Calculated properties

orthorhombic Mn2Fe3Pt3 (space group Pmm2) by LDA (remark: doubtful) => electronic density of states near the Fermi level (within about 0.2 eV) 1.144 states/eV per atom, near-EF spin polarization 19.73 %, maximum local spin moment 2.504 μB